Simulation summary

1. H-terminated Si(110) except at the reaction site, reaction GaCl3(g) → GaCl2* + Cl* (dissociative adsorption) at two bonded surface atoms (bare Si and bare Si), 1.25 nm² surface cell: HSE06-D3(BJ)//r²SCAN+rVV10 (remark: not checked against measurements) reaction energy (from the separated reactants to the product) -3.01 eV
2. EtCOOH adsorbed on β-Si3N4(0001) with 6.0 F and 6.0 NH per nm², intact molecule, surface coverage 0.67 nm^-2: r²SCAN+rVV10 net Bader charge on the adsorbate 0.03 e, vacuum level shift on adsorption -0.40 eV
3. an isolated pair of neutral Cu and Nb atoms, lowest electronic state found, classical scattering by the repulsive part of the potential, by centre-of-mass energy: scalar-relativistic CCSD(T) (remark: not checked against measurements; less sure, as one determinant describes the pair poorly) momentum-transfer cross section (at 100 eV) 3.85 Å², momentum-transfer cross section (at 300 eV) 2.43 Å², momentum-transfer cross section (at 1000 eV) 1.38 Å², momentum-transfer cross section (at 3000 eV) 0.742 Å²
4. NH2 adsorbed on hydroxylated bixbyite Y2O3(111), with 3.1 bridging OH per nm², coverage 0.52 per nm², intact: HSE06-D3//r²SCAN+rVV10 (remark: not checked against measurements) adsorption energy (negative if bound) -0.73 eV
5. gaseous W(vinyl)F5⁻, doublet, anion of: pentafluoro(vinyl)tungsten: ωB97X-D3(BJ) Hirshfeld charge on the W atom 0.67 e, Hirshfeld charge on the vinyl ligand -0.35 e, least positive Hirshfeld charge on one F atom -0.33 e, most positive Hirshfeld charge on one F atom -0.22 e, Hirshfeld spin population on the W atom 0.75, Hirshfeld spin population on the vinyl ligand 0.08
6. InAs (indium monoarsenide), interstitial nitrogen: HSE06 (remark: a lower state may be missing; unreliable, as a larger cell changes the relaxation energy greatly; this method missed its lab check on levels) relaxation energy (hole capture at charge 0) 0.30 eV, mean phonon energy (hole capture at charge 0) 25 meV
7. wurtzite ZnO co-doped with Na (8.33% of cation sites) and Al (8.33% of cation sites), zero stress, single Zn40Na4Al4O48 SQS, monodomain state: r²SCAN+rVV10 (remark: not checked against measurements) elastic constant C11 193 GPa, elastic constant C12 118 GPa, elastic constant C13 105 GPa, elastic constant C33 188 GPa, elastic constant C44 36 GPa
8. gas-phase DEA channel SiH2(thf) + e⁻ → SiH2⁻ + THF, thf: tetrahydrofuran: r²SCAN-D4//ωB97X-D3(BJ) (remark: not checked against measurements) thermochemical threshold energy at 0 K -0.34 eV
9. amorphous In-Ga-Zn-O (In:Ga:Zn = 3:2:1), In atom (bonded to 5 O; 2.62 Å from the defect) at an O vacancy (charge +2; the missing O was bonded to 2 In and 1 Ga; nearest metals In at 2.2 Å, Ga at 2.3 Å, In at 2.6 Å, In at 3.0 Å and Ga at 3.4 Å): HSE06 on r²SCAN geometries (remark: such values missed their lab check, which had only other elements; a learned potential made the glass) quadrupole coupling C_Q of ¹¹⁵In -545 MHz
10. [Cu(C6H5O2)(OH)]⁻(aq), linear, singlet, ligand bound by 1 phenolic O, protonated at phenolic O; ligand, in any protonation state: catecholate: B3LYP-D4/C-PCM with no outer waters highest harmonic wavenumber 3797 cm-1
11. amorphous In-Ga-Zn-O (In:Ga:Zn = 4:1:1), O atom (neighbours Ga at 1.80 Å (which has 4 O), In at 2.13 Å (6 O), In at 2.14 Å (6 O)), quenched sample no. 4, free of defects, convolved with a 1 eV broadening function, energies calibrated on the observed peak of ZnO: r²SCAN with half a core hole (remark: such values missed their lab check; a learned potential made the glass) onset of the O K-edge absorption (where the cross-section reaches 0.25 Mb) 532.11 eV, centroid of the O K-edge absorption (over 528 to 548 eV) 538.56 eV, peak energy of the O K-edge absorption (1st of 2 peaks) 534.1 eV, peak energy of the O K-edge absorption (2nd of 2 peaks) 537.7 eV
12. aqueous conversion of [TaOCl(OH)3(H2O)]⁻ (distorted octahedral, singlet) to [TaOCl(OH)3]⁻ (square pyramidal, singlet), balanced with H2O(l): ωB97M-V/SMD//B3LYP-D4 with no outer waters (remark: not checked against measurements) standard Gibbs energy change at 25 °C 3.7 kJ/mol
13. SiOCH(CH2N(CH3)2)(CH3) adsorbed on Ni(111): RPBE//rev-vdW-DF2 (remark: the same calculation in rev-vdW-DF2 missed its lab check) formation energy (against CH4(g), NH3(g), H2O(g), SiH4(g) and H2(g)) 4.75 eV
14. alpha-aluminum(III) oxide (R-3c, rhombohedral), aluminum-site germanium, charge -2, spin 1/2, about C3 symmetry, nucleus: Ge with 3 O at 2.05 Å, part of the defect and with the most spin: DD-PBE0 on HSE06 geometries (remark: this charge is never the stable one) quadrupole coupling eQVzz/h of ⁷³Ge 159 MHz, net spin on the atom (in its Voronoi cell) 0.558 electrons
15. neon–arsenic neutral-atom pair in isolation, most stable electronic state found, E = 0 for the dissociated atoms: scalar-relativistic PBE0 (remark: not checked against measurements) interaction energy (2.8 Å apart) 0.132 eV, interaction energy (3 Å apart) 0.064 eV, interaction energy (3.25 Å apart) 0.023 eV
16. low-density amorphous InGaZnO4 (5.24 g/cm³), O atom (bonded to 1 In, 1 Ga and 1 Zn; 2.41 Å from the defect) at an O vacancy holding one H (charge -1; as H on metal; the missing O was bonded to 1 In and 2 Zn; nearest metals In at 1.7 Å, Zn at 1.8 Å, Zn at 1.9 Å, Zn at 2.5 Å and Zn at 3.2 Å): HSE06 on r²SCAN geometries (remark: such values missed their lab check; a learned potential made the glass; metals trap two of the electrons, and in HSE06 such forms are almost never as stable as charge +1) quadrupole coupling C_Q of ¹⁷O 5.03 MHz